First-principles data

amorphous In-Ga oxide (In:Ga = 2:1), In atom (bonded to 6 O; 3.91 Å from the defect) at interstitial H (charge +1; as a hydroxyl; nearest metals In at 2.5 Å, In at 2.6 Å, Ga at 2.6 Å, In at 3.0 Å and In at 3.3 Å) by DFT-r2SCAN (remark: not checked against measurements; a learned potential made the glass; without the cell's charged background, about 0.2 eV higher per unit of positive charge; with the core hole its sign may differ) → initial-state In 1s core-level binding energy shift relative to the In average in the defect-free film -0.31 eV, initial-state In 1s core-level shift (CLS) from the same atom's binding energy in the pristine structure -0.07 eV
ordered GeSe0.75S0.25 [P-1], rhenium substituting for germanium (ReGe), ordered alloy, 2i site coordinated by 1 S and 2 Se, mean distance 2.53 Å by DD-RSH-CAM → highest stable charge state 1 e, lowest stable charge state -1 e
a-In–Ga–Zn–O with cation ratio In:Ga:Zn = 2:1:1, O atom (neighbours Ga at 1.90 Å (which has 5 O), In at 2.05 Å (6 O), In at 2.07 Å (6 O)), undefected host, quenched structure no. 8, broadening width 1 eV, energies corrected to reproduce the experimental peak in ZnO by LAK with a full core hole on r2SCAN geometries (remark: such values missed their lab check; a learned potential made the glass) → X-ray absorption onset E_onset at the O K edge (0.25 Mb criterion) 531.89 eV, normalized first moment of the O K-edge XAS spectrum over 528–548 eV 538.74 eV, O K-edge XAS peak position (1st of 2 peaks) 533.8 eV, energy position of oxygen K-edge XANES peak 2 of 2 538.0 eV
MgO [Fm-3m], Co on Mg's site, charge -1, spin 1, about Oh symmetry, nucleus: Co with 6 O at 2.21 Å, part of the defect and with the most spin by DFT-HSE06 (remark: transition-metal guests' couplings missed their lab check; the orbital term is left out, and may be large) → cobalt-59 hyperfine interaction tensor eigenvalue closest to zero -187 MHz, cobalt-59 hyperfine coupling tensor eigenvalue with the second-largest absolute value -187 MHz, cobalt-59 hyperfine interaction tensor eigenvalue of greatest magnitude -187 MHz, core contribution to the ⁵⁹Co Fermi-contact hyperfine constant -238 MHz
m-ZrO2(-111) fluorinated to 18.0 F per nm², reaction Zr(OCH3)3* + F* + Si(CH3)3(OCH3)(g) → Zr(OCH3)4* + SiF(CH3)3(g) at a top Zr atom (originally bonded to 6 F; already out on the surface, 6.4 Å from its lattice site), reconstructed surface, 1.33 nm² cell by RPBE//r2SCAN+rVV10 (remark: not checked against measurements; includes a rearrangement of the surface; the surface has many rebuilt forms, and lower ones may exist; the surface is metastable, as it has a lower form) → ligand-uptake reaction energy -1.37 eV
gaseous AsF3, name: arsenic trifluoride by G0W0@ωB97X-D3(BJ)//ωB97X-D3(BJ) → binding energy of occupied level 1 counted down from the HOMO, degenerate levels counted once 12.9 eV, binding energy of occupied level 2 counted down from the HOMO, degenerate levels counted once 15.4 eV, binding energy of occupied level 3 counted down from the HOMO, degenerate levels counted once 16.3 eV, binding energy of occupied level 4 counted down from the HOMO, degenerate levels counted once 17.3 eV, binding energy of occupied level 5 counted down from the HOMO, degenerate levels counted once 18.0 eV
MoSi2 [I4/mmm], Be migration by the vacancy mechanism, on Si's site, paired with a vacancy of Si by RPBE on r2SCAN geometries (remark: not checked against measurements; may not be converged with the cell's size) → solute–vacancy binding enthalpy at 0 K (positive when the pair is bound) -0.45 eV
a bilayer of PtSSe (S-Pt-Se from the bottom) on PtSSe (Se-Pt-S from the bottom) midway between AcB CbA and AcB AcB stacking, sites lettered from the bottom, anions in capitals by optB86b-vdW (remark: not checked against measurements; sensitive to the choice of valence shells) → relative energy with respect to AcB CbA stacking -0.13 meV per unit cell, interlayer separation measured between the facing planes of atoms 2.893 Å
polar orthorhombic (Pca21) Hf0.5Zr0.5O2 with Ba on 6.25% of the cation sites and Nb on 12.5% of the cation sites, stress-free, one quasi-random Hf13Zr13Nb4Ba2O64 cell, lowest unconstrained path found for polarization reversal in 32 formula units by r2SCAN+rVV10 (remark: the saddle is unconfirmed) → cell volume per cation at the saddle point 34.59 Å3, computed VBM–CBM gap (at the transition state) 3.27 eV
activated complex of the gas-phase reaction in which Si2Cl6 silylates IrCl(CO)3 to yield Ir(SiCl3)(CO)3 and SiCl4, reaction step 1 of 2 on the singlet potential energy surface by ωB97X-D3(BJ) → Ir-Cl internuclear distance for the bond broken in going from reactants to products 2.35 Å, Ir–Cl Mayer BO (bond cleaved in the reaction) 0.75, interatomic distance for the Si–Si bond that undergoes cleavage 2.50 Å, Mayer bond order of the Si-Si bond cleaved in the reaction 0.81, d(Ir–Si) for the bond formed by the reaction 2.49 Å, Mayer bond order of the Ir–Si bond formed in the reaction 0.51
pristine Ir(111), surface Ir atom (bonded to H and 9 Ir, and to Al of the adsorbate; 0.1 Å above the adsorbate-free surface's top heavy atom) beside the adsorbed product of the step AlHMe2 → AlMe2* + H*, at a coverage of 0.98/nm² by r2SCAN ΔSCF on r2SCAN+rVV10 geometries (remark: its lab check passed, but had no case like this; the product may have lower forms) → BE(Ir 4f7/2) relative to the Fermi edge with single-line experimental calibration 60.36 eV, Ir 4f7/2 binding energy shift relative to the substrate peak -0.45 eV, Ir 4f7/2 XPS shift due to initial-state effects, measured from the substrate's own peak -0.58 eV, Ir 4f7/2 final-state shift vs. the substrate line 0.13 eV
bare rutile GeO2(110), ordered monolayer of the sulfonic acid C6H6O3S (R-SO3H → RSO3* + H*, R = phenyl, H* on a surface anion), 2.8 molecules/nm², 1 per cell by BEEF-vdW on rev-vdW-DF2 geometries (remark: not checked against measurements; sensitive to the slab's thickness) → energy of reaction per attached molecule starting from the unfunctionalised substrate and the gas (negative if downhill) -2.00 eV